{"formula": "Fe5Co6Pt2Ni", "sg": "P4mm", "case": "+1.5% uniaxial strain along [110]", "xc": "PBEsol", "volume [Å³ per atom]": 11.6}
{"formula": "Ti3V2N5", "sg": "Immm", "xc": "r2SCAN", "volume [Å³ per atom]": 9.2}